clean TiN(100), reaction MoO2Cl2 → MoO2Cl* + Cl* at a full inhibitor layer of hexafluoroacetylacetone (enol) (bound by Hhfac → C5HO2F6* + ½ H2; 2.8 per nm²), less one molecule per cell,, 1.78 nm² supercell / r²SCAN+rVV10 / Bader charge on the reacting Ti atom in the transition state 1.79 e / Bader charge on the reacting Mo atom in the transition state 1.75 e
bare C54-TiSi2(001) slab, reaction Hf(NMe2)4 → C8H23HfN4* + H* (by C-H scission; Hf(NMe2)4 = tetrakis(dimethylamido)hafnium) at a full inhibitor layer of ethanol (bound by EtOH → C2H5O* + H*; 5.1 per nm²), less one molecule per cell,, 1.57 nm² supercell / r²SCAN+rVV10 (remark: the inhibitors move aside, over an unknown barrier; the slab has a lower form) / Bader charge on the reacting Ti atom in the transition state 1.41 e / Bader charge on the reacting Si atom in the transition state 0.02 e / Bader charge on the reacting C atom in the transition state 0.62 e / Bader charge on the reacting H atom in the transition state -0.45 e
clean TiC(100), reaction Ru(tmm)(CO)3 → C7H5O3Ru* + H* (by C-H scission; Ru(tmm)(CO)3 = tricarbonyl(trimethylenemethane)ruthenium), 1.21 nm² supercell / r²SCAN+rVV10 / Bader charge on the reacting Ti atom in the transition state 1.79 e / Bader charge on the reacting C atom in the transition state -0.49 e / Bader charge on the reacting H atom in the transition state 0.15 e